First-principles data

Formula & Symmetry & Theory & L* (CIELAB colour) & Colour parameter a* & Color parameter b* & CIELAB chroma \\
\hline
Pt$_5$Ge & P$\bar{1}$, No. 2 & r²SCAN & 83 & 1 & 5 & 5 \\